Simulation summary

Formula  Symmetry  Theory  Maximum ρλ over the transport axes [×10⁻¹⁶ Ω m²]
BaAg3Zn2  Cmcm  r2SCAN meta-GGA  32.7
NiIr2InB  P4/mmm  r2SCAN meta-GGA  49.7
LaMg$_{2}$Ag$_{2}$  I4/mmm  r2SCAN meta-GGA  12.0
Ca$_{3}$HfZr$_{2}$As$_{6}$  C2/m  r2SCAN meta-GGA  85.4